1. Li2SnF6 (P-31m): HSE06 hybrid DFT computed band gap 7.85 eV
2. Ag2BeSiTe4 (I-4, #82): r²SCAN+rVV10 ΔEf -0.17 eV/atom
3. Gd4O7S3Si2 (001) surface (I4_1/amd, #141): r2SCAN meta-GGA (remark: may be polar) E_surf 1.20 J m⁻²
4. TlInSe2 (C2/c), (111) surface: r²SCAN+rVV10 E_surf 0.36 J m⁻²
5. SnTaS3 (P1): r²SCAN+rVV10 maximum atomic magnetic moment μ_max 0.26 μ_B, magnetisation μ0M 0.00 T, magnitude of the spin polarization at the Fermi level 0.00 %, E(lowest non-FM order) − E(FM) -8 meV per magnetic atom
6. GeSi64 (P-43m, #215): r2SCAN meta-GGA elongation of the crystal's equilibrium form 1, Wulff shape flatness 1, surface energy weighted by Wulff facet area fractions 1.32 J m⁻², formation energy of a 5 nm nanoparticle 0.275 eV/atom, ECS sphericity 0.97
7. CuHf3InPt2Sn2 (P3m1, #156): HSE06 hybrid DFT computed smallest direct band-gap energy Eg,dir 1.40 eV, computed band gap with SOC 0.65 eV
8. CuMgWMoO8 (P-1), neutral O vacancy: r2SCAN meta-GGA net moment change per monovacancy (ΔM_vac) 0.17 μ_B
9. C4Sb3Ti6 (0001) surface (P-6m2, #187): r2SCAN meta-GGA work function φ 4.65 eV
10. OsRu2W (Pmmn, #59): r2SCAN meta-GGA modulus of rigidity (G) 189 GPa, modulus of elasticity 482 GPa
11. cubic lutetium pyrogermanate, neutral O monovacancy (V_{O}): r2SCAN meta-GGA net moment change per monovacancy (ΔM_vac) 0.00 μ_B
12. potassium cyanamide (C2/m, #12): r2SCAN meta-GGA volumetric mass density 2.19 g cm⁻³, E_hull (compound itself excluded from the hull) -161 meV/atom, cohesive energy Ec 4.38 eV/atom
13. C2Pt2Re2W (P6_3/mmc, #194): r2SCAN meta-GGA volume 12.3 A^3/atom
14. O9Rb9Ti2 (P-1, #2): r2SCAN meta-GGA magnetization M 0.00 μB/atom
15. Cs2H6KY (P4/mmm, #123): r2SCAN meta-GGA volumetric mass density 3.29 g cm⁻³, E_hull (compound itself excluded from the hull) 114 meV/atom, cohesive energy Ec 2.37 eV/atom
16. Al3GeMgN5 (Cmc2_1, #36): HSEsol computed smallest direct band-gap energy Eg,dir 4.09 eV, computed band gap with SOC 4.09 eV, volumetric mass density 3.84 g cm⁻³, E_hull (compound itself excluded from the hull) 34 meV/atom
17. GeSi2Te4SeS (I212121): HSE06 hybrid DFT computed band gap 1.69 eV
18. HNi8Si8Te8 (R3m, #160): r2SCAN meta-GGA magnetization M 0.00 μB/atom
19. Ga3MnNi2 (P-3m1, #164): r2SCAN meta-GGA maximum atomic magnetic moment μ_max 3.48 μ_B, magnetisation μ0M 0.00 T, magnitude of the spin polarization at the Fermi level 0.00 %, E(lowest non-FM order) − E(FM) -17 meV per magnetic atom
20. CsHf4N9Ta2 (P-1, #2): r2SCAN meta-GGA ΔEf -1.55 eV/atom
21. BBaNO (R3c, #161): HSE06 hybrid DFT computed band gap 4.12 eV
22. AsC3Hf4 (P6_3/mmc, #194), rich: C: r2SCAN meta-GGA surface energy of the most stable facet and termination in the C-rich limit 1.15 J m⁻², WF of the most easily formed facet in its most stable termination at the carbon-rich chemical potential limit 5.21 eV
23. carbon (Immm, #71): HSE06 hybrid DFT computed smallest direct band-gap energy Eg,dir 1.55 eV [observed: C (diamond, Fd-3m): smallest direct gap 7.4 eV (single crystal, 300 K, type IIa, optical)]
24. BaCs2O4Si (P2_13, #198): r2SCAN meta-GGA volume 19.9 A^3/atom